Computed values

* Au (space group #225), B(i)-V(Au) pair: PBEsol (remark: not checked against measurements) formation energy above that of the most favorable B site 0.49 eV